Calculated properties

- aqueous cleavage of the Al-O bond of Al(OH)2(H2O)-OSi(OH)3 (a cluster model of a silicate of Al) by two HF, 3 additional explicit water molecules, 1 M preassociated etchant, incoming ligand binds to the metal first: LC-ωPBE-D3(BJ)/SMD//B3LYP-D4 (remark: this method missed its lab check; includes the metal's uptake of water; the metal may hold too few waters; forms with a further bridge, which can be much lower, were left out) Gibbs free energy of the product complex relative to the separated reactants at 25 °C -74.7 kJ/mol
- BH₃ adsorbed on (CH₃)₃CN-precovered Mo(321) with 3.0 (CH₃)₃CN per nm², 1.67 nm² of surface per periodic cell: rev-vdW-DF2 (remark: this method missed its lab check on clean surfaces; the layer rearranges into a lower form than its reference; the search may have missed a lower arrangement of the layer) E_ads (negative if bound) -3.12 eV
- Ti₂AlN in P6₃/mmc, antimony interstitial migration: r2SCAN meta-GGA Sb magnetic moment at the saddle point 0 μ_B, saddle-point relaxation volume 18.7 Å³, minimum Sb-Al distance at the transition state 2.53 angstrom, minimum Sb-Ti distance at the transition state 2.64 angstrom
- a free-standing (10-10) film of 4 cation layers cut from hexagonal (P-3m1) La2O3, indexed on a 3.9 × 3.9 × 6.1 Å cell, 2×1 cell, with 2 HF taken up on each face per 48 Å² cell: one-shot HSE06 on r2SCAN+rVV10 orbitals and geometries (remark: not checked against measurements) specific surface energy (mean of both faces, relative to the crystal and free HF at 0 K) -0.60 J m⁻², ΔE relative to bulk P-3m1 hexagonal phase and free HF (0 K) -222.4 meV per cation
- hydroxylated (101) face of α-cristobalite SiO₂ with 4.9 OH nm⁻² present as single silanols, band of the antisymmetric N-C stretch of CH3 bonded to N (mixed with the rock of CH3 bonded to N; the lower in wavenumber of 2 such; one mode per cell) at the reacting site after the step O-H* + HfCp(NMe2)3 → O-Hf(NMe2)3* + CpH, cell covering 1.6 square nanometres: DFT (PBEsol) (remark: such values missed their lab check in r2SCAN+rVV10; the product may have lower forms) harmonic vibrational frequency 1116 cm⁻¹
- thermal ALD cycle TiCl₄ → purge → SiH₄ → purge → H₂ → purge for Ti₅Si₃ on the Si/Ti-terminated (0001) surface of Ti₅Si₃, doses: 10 Pa for 2 s then 100 Pa for 10 s then 100 Pa for 10 s, with 5 s purges: a mean-field microkinetic model on optB88-vdW//rev-vdW-DF2 (worse than guessing on published processes) (remark: this model missed its lab check; some by-products' volatility is assumed; no growth of Ti5Si3; that may be false, as this functional puts deposition too far uphill) net number of Si atoms deposited per unit area per cycle at 200 °C 0.072 atoms/nm², net number of Ti atoms deposited per unit area per cycle at 200 °C 0.072 atoms/nm²
- zinc blende SiGe in F4̄3m, point defect Ni_Si, an ordered alloy, charge -1, spin 1/2, about Cs symmetry, nucleus: Ge with 1 Ni at 2.29 Å and 3 Si at 2.35 to 2.43 Å, 2.29 Å from the atom with the most spin: DD-PBE0 on HSE06 geometries (remark: not the lowest state that a search found; not HSE06's ground state) net spin within the atom's Voronoi cell -0.010 electrons
- hydroxylated alpha-Al₂O₃ (0001) carrying 15.3 × 10¹⁴ bridging OH/cm², band of the Al-O stretch of OH bonded to two Al and Hf (mixed with the motion of the slab's own bonds; antisymmetric Al-O stretch of OH bonded to two Al; the lower in wavenumber of 2 such; one mode per cell) at the reacting site before the step O-H* + (O)2HfCl2* → (O)3HfCl* + HCl (earlier: HfCl4 binds at O-H and loses Cl as HCl, then the grafted group loses Cl as HCl to another O-H), cell covering 1.4 square nanometres: rev-vdW-DF2 mean bond length ⟨r⟩ of the stretching bonds 1.894 angstrom
- rhombohedral Bi₂Se₃, point defect As_Se, Wyckoff position 6c, coordinated by 3 Bi at an average distance of 2.85 Å, most favourable growth conditions, Δμ_As = 0 eV and Δμ_Se = -0.67 eV relative to the elemental phases: r2SCAN+rVV10 with HSE06 band edges (remark: not checked against measurements) E_form at the VBM (q = +4) 0.49 eV, E_form at the VBM (q = +3) 0.70 eV, E_form at the VBM (q = +2) 1.35 eV, E_form at the VBM (q = +1) 0.95 eV, E_form at the VBM (q = -1) 0.97 eV, formation energy ΔEf with the Fermi level at the center of the bandgap 0.57 eV
- monoclinic HfO₂ in P2₁/c, Lu_Hf-Ti_Hf pair, charge 0, spin 1/2, about C1 symmetry, nucleus: Ti with 7 O at 1.82 to 2.24 Å, part of the defect, 2.08 Å from the atom with the most spin: HSE06 hybrid DFT (remark: transition-metal guests' couplings missed their lab check; much of the isotropic part may be the PAW potential's error; the orbital term is left out, and may be large) ⁴⁷Ti isotropic hyperfine coupling constant 3.26 MHz
- SiC in P6₃mc, Cl dopant on the C sublattice at the Si core of the 30° Shockley partial on the basal plane, 4H polytype, Burgers vector 1/3⟨1-100⟩, line along ⟨11-20⟩, glide plane (0001), core structure: glide set, with its core atoms paired along the line, one defect per 12.3 Å of line: HSE06 on r2SCAN geometries (remark: not checked against measurements) (+2/+1) transition level above the bulk valence band maximum for the defect in bulk material 2.23 eV, (+1/0) transition level above the bulk valence band maximum for the defect in bulk material 2.52 eV, (0/-1) transition level above the bulk valence band maximum for the defect in bulk material 2.86 eV
- GaN, As_N-Mn_Ga pair, charge +1, spin 3/2, about Cs symmetry, nucleus: Ga with 4 N at 1.93 to 1.95 Å, 3.29 Å from the atom with the most spin, mean of 2 alike: PBEsol on HSE06 geometries (remark: the isotropic part lacks core polarization) isotropic hf interaction constant a of ⁶⁹Ga 25.9 MHz, dipolar hyperfine coupling T(⁶⁹Ga) (A∥ = A_iso + 2T) 1.75 MHz
- GaSb in F4̄3m, Si_Ga substitutional defect at a 90° Shockley partial with Sb core, Burgers vector 1/6⟨112⟩, line along ⟨110⟩, glide plane (111), core structure: glide set, with the double-period reconstruction, one defect per 17.3 Å of line: HSE06 on r2SCAN geometries (remark: not checked against measurements; an electronic state is unsure) lowest-formation-energy charge state in the dislocation core, EF at midgap -1 e, lowest-formation-energy charge state in the bulk crystal, EF at midgap 1 e
- amorphous phase of In-Ga-Zn-O with 2:3:1 cation stoichiometry, Ga atom (bonded to 4 O; 3.54 Å from the defect) at an O vacancy holding one H (charge -1; as H on metal; the missing O was bonded to 1 In, 2 Ga and 1 Zn; nearest metals In at 1.6 Å, Ga at 2.0 Å, Ga at 2.1 Å, Zn at 2.7 Å and Ga at 3.5 Å): r2SCAN meta-GGA (remark: not checked against measurements; a learned potential made the glass; it may ionize in a larger cell; metals trap two of the electrons, and in HSE06 such forms are almost never as stable as charge +1; without the cell's charged background, about 0.2 eV higher per unit of positive charge; with the core hole its sign may differ) initial-state Ga 1s core-level binding energy shift relative to the Ga average in the defect-free film -0.50 eV, initial-state gallium 1s core-electron binding energy minus that of the same atom without the defect 0.08 eV
- amorphous phase of In-Ga-Zn-O with 2:1:2 cation stoichiometry, O atom (bonded to 2 In and 1 Zn; 2.68 Å from the defect) at interstitial H (charge -1; as a hydroxyl; nearest metals Ga at 2.3 Å, Zn at 2.4 Å, In at 2.9 Å, Zn at 3.1 Å and In at 3.3 Å): r2SCAN meta-GGA (remark: not checked against measurements; a learned potential made the glass; the structure isn't a minimum in HSE06; metals trap two of the electrons, and in HSE06 such forms are almost never as stable as charge +1; includes a lasting rearrangement of the glass; without the cell's charged background, about 0.2 eV higher per unit of positive charge; with the core hole its sign may differ) initial-state O 1s core-level binding energy shift relative to the O average in the defect-free film -0.62 eV, initial-state oxygen 1s core-electron binding energy minus that of the same atom without the defect 0.11 eV
- amorphous oxide of Ga and Zn in the atomic ratio 1:5, O atom (bonded to 1 Ga and 2 Zn; 3.69 Å from the defect) at an O vacancy (charge 0; the missing O was bonded to 1 Ga and 3 Zn; nearest metals Ga at 1.6 Å, Zn at 1.7 Å, Zn at 2.6 Å, Zn at 2.8 Å and Ga at 3.2 Å): r2SCAN meta-GGA (remark: not checked against measurements; a learned potential made the glass; with the core hole its sign may differ) initial-state O 1s core-level binding energy shift relative to the O average in the defect-free film -0.30 eV, initial-state oxygen 1s core-electron binding energy minus that of the same atom without the defect -0.11 eV
- breaking of the Si-N bond in a cluster model of SiCN, SiF₃-NHSi(CH₃)₃, on reaction with OH⁻ in the aqueous phase, 3 additional explicit H₂O, etchant at 1 mol L⁻¹, associative reaction path: PBE0-D3(BJ)/SMD//B3LYP-D4 (remark: this method missed its lab check) TS4 Gibbs energy ΔG referenced to the separate reactants at 25 °C (Si–N bond rupture) -18.2 kJ/mol, Gibbs free energy of the product complex relative to the separated reactants at 25 °C -77.7 kJ/mol
- non-crystalline In₂O₃, O atom (bonded to 4 In; 2.62 Å from the defect) at interstitial H (charge +1; as a hydroxyl; nearest metals In at 2.6 Å, In at 2.6 Å, In at 2.6 Å, In at 2.7 Å and In at 2.8 Å): r2SCAN meta-GGA (remark: not checked against measurements; a learned potential made the glass; without the cell's charged background, about 0.2 eV higher per unit of positive charge; with the core hole its sign may differ) initial-state O 1s core-level binding energy shift relative to the O average in the defect-free film 0.39 eV, initial-state oxygen 1s core-electron binding energy minus that of the same atom without the defect 0.06 eV
- interfacial diffusion of N at the Mo(110)/TaN(0001) coincidence interface with Ta-terminated WC-type TaN, near-coincidence 15:14 cell, rotated through 0.4°, TaN layer under 1.4% and -0.7% in-plane strain: r2SCAN meta-GGA (remark: this method missed its lab check; an idealized interface) energy of substitutional N above the most favourable N configuration there 2.65 eV, interstitial N energy relative to the most stable N site there 0.00 eV
- (0001) surface of β-Si₃N₄ bearing 6.0 NH₂ and 6.0 NH per square nanometer, band of the twist of NH2 bonded to Hf and Si (mixed with the rock of NH2 bonded to Hf and Si; the lower in wavenumber of 2 such; one mode per cell) at the reacting site after the step N-HfCl2(NH2)* + NH3 → N-HfCl(NH2)2* + HCl (earlier: HfCl4 binds at N-H and loses Cl as HCl, then NH3 replaces the grafted group's Cl with NH2, releasing HCl), cell covering 1.5 square nanometres: r2SCAN+rVV10 (remark: not checked against measurements; the product may have lower forms) absolute IR intensity A per cell (E-field perpendicular to the surface) 0.0 km/mol
- surface-hydroxylated m-ZrO₂(1̄11) (4.5 OH_br/nm²), surface O atom (bonded to 3 Zr, and to Ta of the adsorbate; 0.9 Å below the adsorbate-free surface's top heavy atom) beside the adsorbed product of the step O-H* + Ta(NtBu)(NEt2)3 → O-Ta(NtBu)(NEt2)2* + HNEt2, adsorbed at an areal density of 0.75/nm²: r2SCAN on r2SCAN+rVV10 geometries (remark: the product may have lower forms) ground-state Bader charge of O -1.36 e, Bader charge on O in the core-hole state, including the charge of the hole -0.85 e
- Cu substituting for Al at the coincidence interface of NiAl(110) with Si-terminated 3C-SiC(111), one solute atom per 1.16 nm², matched at 10:14 surface cells, rotated by 10.9°, SiC strained by 1.4% and -0.6%: DFT (PBEsol) (remark: not checked against measurements; an idealized interface, with no sites tried inside the SiC) segregation energy at the most stable site, relative to a substitutional site in bulk NiAl (negative = favorable segregation) -0.26 eV
- Zn-substituted GaSb (F-43m, 1.56% Zn occupancy on the Ga site, 2.7×10²⁰ cm⁻³), ordered doping with neutral centers, lattice parameters constrained to undoped r2SCAN+rVV10 values, excluding spin-orbit coupling: r2SCAN meta-GGA (remark: the same calculation in HSE06 missed its lab check) calculated change in the gap between the host-like VBM and CBM on doping -0.007 eV
- reaction Si2H6* → 2 SiH3* on Si-terminated PtSi(011) (axes b < a < c) precovered with 15.8 Si per nm², 1.58 nm² of surface per periodic cell: harmonic transition-state theory on RPBE//rev-vdW-DF2 (remark: the search may have missed a lower arrangement of the layer) log10 of the reaction probability per incident gas molecule at 300 °C -14.9